DFT results

crystal; symmetry; case; functional; remark; result
NiSn; P6_3/mmc; lattice parameters set to IrSn values; SCAN; doubtful; avg. Fermi velocity vF 6.228 10⁵ m/s
SrCa2Si; P4/mmm; -; PBEsol; -; "avg. Fermi velocity vF 3.552 10⁵ m/s; direction-averaged ωp 3.676 eV; unscreened plasma energy in the basal plane 3.745 eV; unscreened plasma frequency along c 3.532 eV; direction-averaged ρλ 17.84 10⁻¹⁶ Ω m²; bulk resistivity × MFP, basal plane 19.02 10⁻¹⁶ Ω m²"
SrMgAu2; P4/mmm; -; r²SCAN+SOC; doubtful; avg. Fermi velocity vF 6.678 10⁵ m/s
TaNb2Al; P4/mmm; -; HSE06; doubtful; avg. Fermi velocity vF 4.212 10⁵ m/s
Zr2MgAl; Cmmm; lattice parameters set to Zr2ZnAl values; HSE06; doubtful; avg. Fermi velocity vF 3.939 10⁵ m/s
CaIn3; Pm-3m; -; LDA; doubtful; avg. Fermi velocity vF 9.456 10⁵ m/s
TiBiSe2; P-6m2; -; LDA; -; "avg. Fermi velocity vF 3.931 10⁵ m/s; highest spin magnetic moment among all atomic sites 0.000 Bohr magnetons"
MoGeO2; R-3m; uniaxial strain ε = -2% along [11-20]; HSE12s; -; "avg. Fermi velocity vF 6.969 10⁵ m/s; E_strain 3.025 meV per atom; σ (uniaxial, tension positive) -3.696 GPa"
ordered HgGa0.5Al0.5; C2/m; -; HSE03; doubtful; avg. Fermi velocity vF 12.21 10⁵ m/s
ordered ScGa0.5Al0.5; Fm-3m; -; WC; doubtful; avg. Fermi velocity vF 3.533 10⁵ m/s
B19 VPt; -; -; WC; -; avg. Fermi velocity vF 3.232 10⁵ m/s
trigonal barium silicide; P-3m1; under an applied pressure of 4 GPa; MS2; -; avg. Fermi velocity vF 5.858 10⁵ m/s
AgCu; P4/nmm; on the lattice of RhCu; PBEsol; doubtful; avg. Fermi velocity vF 10.13 10⁵ m/s
β-TiIr; Pm-3m; -; r2SCAN; doubtful; avg. Fermi velocity vF 3.016 10⁵ m/s
Ba2CoGa; R3m; uniaxially strained by +1% along [11-20], zero transverse strain; r²SCAN+rVV10; doubtful; avg. Fermi velocity vF 1.936 10⁵ m/s
MoInZn2; P4/mmm; -; PBEsol; doubtful; avg. Fermi velocity vF 5.833 10⁵ m/s
ordered AgIn0.5Ga0.5; P4/mmm; -; HSE06; doubtful; avg. Fermi velocity vF 12.16 10⁵ m/s
TaPd2; Immm; +3.6% equibiaxial strain in (001); r2SCAN; -; "avg. Fermi velocity vF 4.985 10⁵ m/s; E_strain 43.88 meV per atom; average in-plane stress (tensile positive) 12.04 GPa"
metallic rhodium; P6_3/mmc; -; PBEsol; -; avg. Fermi velocity vF 4.211 10⁵ m/s
NbAgGa2; P4/mmm; -; PBEsol; doubtful; avg. Fermi velocity vF 5.660 10⁵ m/s
MgWRh2; P4/mmm; +3% equibiaxial strain in (100); HSE06; doubtful; "avg. Fermi velocity vF 6.412 10⁵ m/s; E_strain 30.15 meV per atom"
InSnSb; P3m1; -0.75% uniaxial strain along [0001]; HSE06; doubtful; avg. Fermi velocity vF 10.13 10⁵ m/s
Ti2S; P-3m1; lattice parameters set to Zr2S values; PBEsol; doubtful; "avg. Fermi velocity vF 1.613 10⁵ m/s; unscreened plasma energy in the basal plane 1.525 eV"
ScRhAu2; P4/mmm; -; LDA; doubtful; avg. Fermi velocity vF 4.325 10⁵ m/s